formula; case; method; remark; result
bond cleavage in isolated Ga(SiCl3)Cl2⁻ giving GaCl2⁻ + SiCl3; -; ωB97M-V//ωB97X-D3(BJ); not checked against measurements; dissociation energy at 0 K 1.84 eV
Al2O3 on In-terminated InP(001); "O atom (bonded to 2 Al at 1.72 to 1.81 Å with an angle of 137°; 2.7 Å into the amorphous Al2O3 from the interface) in a stack"; HSE06 ΔSCF; "atoms' shifts narrowly missed their lab check; one small model of the interface"; O 1s XPS peak shift towards higher binding energy from the average position inside the amorphous Al2O3 -1.46 eV